DFT results

formula & symmetry & theory & volume [Å³/atom] \\
\hline
lithium cadmium indium sulfide (LiCd$_{3}$InS$_{5}$) & Pm & HSE06+D3 & 23.2 \\